compound, space group, system, method, remark, result
amorphous HfO2 on amorphous SiO2, -, O atom (bonded to 1 Si at 1.66 Å and 2 Hf at 2.01 to 2.36 Å; 5.2 Å from the defect's centre; 1.1 Å into the amorphous HfO2 from the interface) at an O vacancy with added H (charge +3; 0.9 Å into the amorphous HfO2 from the interface) in a stack, HSE06 ΔSCF, atoms' shifts narrowly missed their lab check; one small model of the interface; includes a wider rearrangement of the stack; atoms move off their sites; the passivant doesn't stay bonded at the defect, O 1s core-level shift (CLS) referenced to the same atom in the defect-free cell 1.30 eV
SiO2 on 3C-SiC(001), -, O atom (bonded to 2 Si at 1.62 Å with an angle of 170°; 5.0 Å into the amorphous SiO2 from the interface) in a stack, r²SCAN ΔSCF on HSE06 geometries, atoms' shifts narrowly missed their lab check; one small model of the interface, O 1s chemical shift from the average binding energy in the bulk-like region of the amorphous SiO2 0.17 eV
TiN(001)/m-HfO2(010)/TiN(001) stack, -, O atom (bonded to 2 Hf at 2.01 to 2.04 Å and 1 Ti at 2.14 Å; 3.0 Å from the defect's centre; 2.1 Å into the monoclinic HfO2(010) from the electrode's outer plane) at Al on Hf's site (3.3 Å into the monoclinic HfO2(010) from the electrode's outer plane) in a stack, LAK ΔSCF on r²SCAN geometries, "atoms' shifts narrowly missed their lab check; one small model of the interface; the stack has a lower, rebuilt form; the shift's zero is unsure by a few tenths of an eV", binding-energy shift of the O 1s photoelectron line from its mean position in defect-free m-HfO2(010) at 3–5.5 Å from the metal -0.51 eV
amorphous HfO2 on amorphous Al2O3, -, O atom (bonded to 3 Al at 1.76 to 1.79 Å; 4.6 Å from the defect's centre; 3.4 Å into the amorphous Al2O3 from the interface) at an O vacancy (charge 0; 5.1 Å into the amorphous Al2O3 from the interface) in a stack, PBEsol ΔSCF on HSE06 geometries, atoms' shifts narrowly missed their lab check; one small model of the interface, EB − ⟨EB⟩ for O 1s (average taken inside the amorphous Al2O3 without the defect) -0.18 eV; initial-state O 1s CLS vs. the mean line of the defect-free a-Al2O3 interior -0.46 eV; core-hole screening part of the oxygen 1s XPS peak shift from the mean position inside the defect-free amorphous Al2O3 layer 0.28 eV
amorphous In3GaZn2O8 with an amorphous Al2O3 overlayer, -, O atom (bonded to 3 Al at 1.73 to 2.04 Å; 5.0 Å from the defect's centre; 4.3 Å into the amorphous Al2O3 from the interface) at an O vacancy (charge 0; 0.4 Å into the amorphous Al2O3 from the interface) in a stack, HSE06 ΔSCF, atoms' shifts narrowly missed their lab check; one small model of the interface, O 1s core-level shift (CLS) referenced to the same atom in the defect-free cell 0.11 eV
(0001)-oriented hexagonal La2O3 with a hydroxylated surface carrying 10.0 OH sites per nm², -, "surface O atom (bonded to H and 2 La, and to Al of the adsorbate; donating an H bond to O; 0.2 Å above the adsorbate-free surface's top heavy atom) beside the adsorbed product of the step O-AlEt2* + H2O → O-AlEt(OH)* + C2H6 (earlier: AlEt3 monomer binds at O-H and loses Et as C2H6), adsorbate coverage of 0.83 per nm²", r²SCAN ΔSCF on r²SCAN+rVV10 geometries, "its lab check passed, but had no case like this; one of several forms of this termination; the surface is metastable, as it has a lower form; the substrate's O line converged slowly; the product may have lower forms; a little less sure, as it converged slowly", O 1s chemical shift referenced to the substrate's own O 1s line 3.24 eV; screening component of the substrate-referenced oxygen 1s binding-energy shift 1.58 eV
monoclinic-phase HfO2(001) capacitor with Ti3AlC(001) electrodes, -, O atom (bonded to 1 Ti at 1.99 Å and 2 Hf at 2.00 to 2.21 Å; 3.2 Å from the defect's centre; 1.9 Å into the monoclinic HfO2(001) from the electrode's outer plane) at C on O's site (1.5 Å outside the electrode's outer plane) in a stack, r²SCAN ΔSCF, atoms' shifts narrowly missed their lab check; one small model of the interface; atoms move off their sites; the stack's own moments are left out; the shift's zero is unsure by a few tenths of an eV, binding-energy shift of the O 1s photoelectron line from its mean position in defect-free m-HfO2(001) at 3–5.5 Å from the metal -1.11 eV
amorphous In-Ga-Zn oxide (In:Ga:Zn = 3:1:1), -, "O atom (neighbours In at 2.01 Å (which has 4 O), In at 2.14 Å (5 O), In at 2.24 Å (6 O); 2.52 Å from the defect) at an O vacancy (charge 0; the missing O was bonded to 2 In and 1 Ga; nearest metals In at 1.6 Å, Ga at 1.7 Å, In at 2.2 Å, In at 3.1 Å and Zn at 3.5 Å)", HSE06 ΔSCF on r²SCAN geometries, not checked against measurements; a learned potential made the glass, XPS chemical shift ΔEb of the O 1s level relative to its mean in the defect-free film 0.02 eV
MgO, Fm-3m, "Hg on Mg's site, charge 0, atom: O with 5 Mg at 1.98 to 2.13 Å and 1 Hg at 2.28 Å, 2.3 Å from the defect", r²SCAN ΔSCF, such values missed their lab check, O 1s core-level shift relative to the perfect crystal -0.29 eV; O 1s initial-state CLS vs. defect-free bulk 0.17 eV; core-hole screening component of the oxygen 1s XPS chemical shift vs. the defect-free crystal -0.46 eV
amorphous Ga-Zn-O with Ga:Zn = 2:1, -, "O atom (neighbours Ga at 1.81 Å (which has 4 O), Ga at 1.86 Å (4 O), Zn at 1.99 Å (4 O)), quenched sample no. 6, free of defects", r²SCAN ΔSCF, not checked against measurements; a learned potential made the glass, XPS chemical shift ΔEb of the O 1s level relative to its mean in the defect-free film 0.22 eV
SiO2 on the polar faces of GaN, -, O atom (bonded to 2 Si at 1.63 Å with an angle of 139°; 2.1 Å from the defect's centre; 4.7 Å into the amorphous SiO2 from the interface at the N face (000-1) of GaN) at an O vacancy (charge 0; 4.1 Å into the amorphous SiO2 from the interface at the N face (000-1) of GaN) in a stack, HSE06 ΔSCF, atoms' shifts narrowly missed their lab check; one small model of the interface, O 1s core-level shift (CLS) referenced to the same atom in the defect-free cell -0.17 eV
amorphous Ga2O3, -, "O atom (of a hydroxyl; neighbours Ga at 1.96 Å (which has 5 O), Ga at 2.05 Å (6 O), Ga at 2.14 Å (5 O); H at 0.992 Å; 0.99 Å from the defect) at interstitial H (charge +1; as a hydroxyl; nearest metals Ga at 2.4 Å, Ga at 2.4 Å, Ga at 2.5 Å, Ga at 2.5 Å and Ga at 2.6 Å)", r²SCAN ΔSCF, "a learned potential made the glass; without the cell's charged background, about 0.2 eV higher per unit of positive charge", XPS chemical shift ΔEb of the O 1s level relative to its mean in the defect-free film 1.10 eV
amorphous InGa3Zn2O8 with an amorphous Al2O3 overlayer, -, "O atom (bonded to 1 H at 1.00 Å, 1 Ga at 1.84 Å and 1 Zn at 2.02 Å; bonded to the added H; 0.7 Å into the amorphous InGa3Zn2O8 from the interface) at N on O's site with added H (charge +4; spin moment 2 μB; 0.4 Å into the amorphous InGa3Zn2O8 from the interface) in a stack", HSE06 ΔSCF, atoms' shifts narrowly missed their lab check; one small model of the interface; the mean of any spin-split line; includes a wider rearrangement of the stack; an unsure alignment, EB − ⟨EB⟩ for O 1s (average taken inside the amorphous InGa3Zn2O8 without the defect) 1.82 eV
amorphous In-Zn-O with In:Zn = 1:3, -, "O atom (neighbours Zn at 1.96 Å (which has 4 O), Zn at 1.97 Å (3 O), Zn at 2.06 Å (5 O), In at 2.18 Å (4 O); 2.49 Å from the defect) at an O vacancy holding one H (charge -1; as H on metal; the missing O was bonded to 1 In and 3 Zn; nearest metals In at 1.7 Å, Zn at 1.9 Å, Zn at 2.0 Å, Zn at 2.2 Å and Zn at 3.1 Å)", r²SCAN ΔSCF, "not checked against measurements; a learned potential made the glass; it may ionize in a larger cell; metals trap two of the electrons, and in HSE06 such forms are almost never as stable as charge +1; without the cell's charged background, about 0.2 eV higher per unit of positive charge", XPS chemical shift ΔEb of the O 1s level relative to its mean in the defect-free film -0.36 eV
clean TiN(100) slab, -, "O atom (bonded to C and Si, and to Ti of the surface; O-C 1.41 Å, O-Si 1.83 Å, O-surface Ti 2.07 Å; one of 2 alike) of intact adsorbed Si(nPr)(OMe)3, adsorbate coverage of 0.56 per nm²", r²SCAN ΔSCF on r²SCAN+rVV10 geometries, not checked against measurements; the hole is probably overscreened in this small cell, "core-level O 1s binding-energy shift (relative to O bonded to C and Si in gaseous Si(nPr)(OMe)3, after adding the adsorbate-free surface's work function) -2.33 eV; final-state (screening) part of the O 1s shift (relative to O bonded to C and Si in gaseous Si(nPr)(OMe)3, after adding the adsorbate-free surface's work function) -2.38 eV"
o-Hf0.5Zr0.5O2(100) on a-SiO2, -, O atom (bonded to 2 Hf at 2.08 to 2.17 Å and 1 Zr at 2.12 Å; 2.7 Å from the defect's centre; 1.9 Å into the orthorhombic Hf0.5Zr0.5O2 from the interface) at an O vacancy with added 2 F (charge 0; at the interface) in a stack, r²SCAN ΔSCF on HSE06 geometries, atoms' shifts narrowly missed their lab check; one small model of the interface; the alloy is an ordered stand-in, oxygen 1s binding-energy shift relative to the mean line inside defect-free orthorhombic Hf0.5Zr0.5O2 0.01 eV
clean GaN(10-10) slab, -, "O atom (bonded to H and C; donating an H bond to N) of intact adsorbed acetylacetone (enol), adsorbate coverage of 1.01 per nm²", HSE06 ΔSCF on r²SCAN+rVV10 geometries, "not checked against measurements; at best metastable, as a reacted form is lower", "O 1s XPS binding-energy shift w.r.t. O bonded to H and C in gas-phase 2,4-pentanedione (Hacac) -2.18 eV"
"In-Ga-Zn oxide (amorphous, 1:1:2 metal atomic ratio)", -, "O atom (neighbours Ga at 1.88 Å (which has 5 O), In at 2.04 Å (5 O), In at 2.18 Å (4 O); 3.87 Å from the defect) at an O vacancy with one H 3.1 Å away (charge -1; as H on metal; the missing O was bonded to 1 In, 1 Ga and 2 Zn; the metals nearest to the vacant site are In at 1.7 Å, In at 2.1 Å, Zn at 2.2 Å, Ga at 2.7 Å and Zn at 3.2 Å)", LAK ΔSCF on r²SCAN geometries, "not checked against measurements; a learned potential made the glass; metals trap two of the electrons, and in HSE06 such forms are almost never as stable as charge +1; includes a lasting rearrangement of the glass; without the cell's charged background, about 0.2 eV higher per unit of positive charge", XPS chemical shift ΔEb of the O 1s level relative to its mean in the defect-free film -0.45 eV
alpha-Al2O3, R-3c, "Si on Al's site next to Y on Al's site, charge -1, atom: O with 2 Al at 1.73 to 1.74 Å and 1 Y at 2.15 Å, 2.1 Å from the defect", HSE06 ΔSCF on r²SCAN geometries, such values missed their lab check, O 1s core-level shift relative to the perfect crystal -2.20 eV
amorphous In-Zn-O with In:Zn = 5:1, -, "O atom (neighbours Zn at 2.09 Å (which has 4 O), In at 2.11 Å (5 O), Zn at 2.15 Å (5 O), In at 2.17 Å (6 O)), quenched sample no. 3, free of defects", LAK ΔSCF on r²SCAN geometries, not checked against measurements; a learned potential made the glass, XPS chemical shift ΔEb of the O 1s level relative to its mean in the defect-free film -0.20 eV
amorphous In-Ga-O with In:Ga = 2:1, -, "O atom (neighbours In at 2.11 Å (which has 5 O), In at 2.12 Å (6 O), In at 2.29 Å (5 O), In at 2.57 Å (6 O); 2.57 Å from the defect) at an O vacancy (charge 0; the missing O was bonded to 3 In; nearest metals In at 1.6 Å, In at 1.9 Å, In at 2.3 Å, In at 3.3 Å and In at 3.5 Å)", LAK ΔSCF on r²SCAN geometries, not checked against measurements; a learned potential made the glass, XPS chemical shift ΔEb of the O 1s level relative to its mean in the defect-free film 0.01 eV
amorphous Ga-Zn oxide (Ga:Zn = 5:1), -, "O atom (neighbours Ga at 1.87 Å (which has 4 O), Ga at 1.92 Å (4 O), Ga at 1.92 Å (4 O); 2.08 Å from the defect) at an O vacancy (charge +2; the missing O was bonded to 4 Ga; nearest metals Ga at 2.0 Å, Ga at 2.1 Å, Ga at 2.3 Å, Ga at 2.4 Å and Ga at 3.6 Å)", LAK ΔSCF on r²SCAN geometries, "not checked against measurements; a learned potential made the glass; without the cell's charged background, about 0.2 eV higher per unit of positive charge", XPS chemical shift ΔEb of the O 1s level relative to its mean in the defect-free film 0.87 eV
amorphous HfO2 on amorphous InGaZnO4, -, O atom (bonded to 3 Ga at 1.87 to 1.92 Å; 3.0 Å from the defect's centre; 4.6 Å into the amorphous InGaZnO4 from the other interface) at an O vacancy (charge +2; 6.5 Å into the amorphous InGaZnO4 from the interface) in a stack, PBEsol ΔSCF on HSE06 geometries, atoms' shifts narrowly missed their lab check; one small model of the interface, "O 1s core-level shift (CLS) referenced to the same atom in the defect-free cell 0.19 eV; contribution of initial-state effects to the oxygen 1s XPS shift compared with the same atom without the defect 0.19 eV; O 1s ΔBE, final-state part (with defect minus without, same atom) 0.00 eV"
amorphous InGaZnO4 with an amorphous Al2O3 overlayer, -, O atom (bonded to 1 S at 1.61 Å and 2 Ga at 1.96 to 2.05 Å; bonded to the added S; 2.5 Å into the amorphous InGaZnO4 from the interface) at an O vacancy with added S (charge +6; 2.3 Å into the amorphous InGaZnO4 from the interface) in a stack, HSE06 ΔSCF, atoms' shifts narrowly missed their lab check; one small model of the interface; includes a wider rearrangement of the stack; an unsure alignment; atoms move off their sites; the passivant doesn't stay bonded at the defect, O 1s core-level shift (CLS) referenced to the same atom in the defect-free cell 3.17 eV